First-principles data

## amino-functionalized (001) facet of monoclinic-phase HfO$_{2}$, carrying 3.8 NH$_{2}$ bridges and 3.8 OH bridges per nm², surface O atom (bonded to H and 2 Hf; donating an H bond to O; 0.4 Å below the adsorbate-free surface's top heavy atom) beside reacted ClF3 (split into ClF (with no bond to the surface) and 2 × F (on Hf)), coverage 0.95 per nm²
PBEsol ΔSCF on r2SCAN+rVV10 geometries results
remark: its lab check passed, but had no case like this; the surface is metastable, as it has a lower form; other products may be lower
core-level O 1s binding energy (from the vacuum level of the adsorbate-free surface, calibrated to one measured line): 535.92 eV
core-level O 1s binding-energy shift (relative to the substrate's own line): 1.11 eV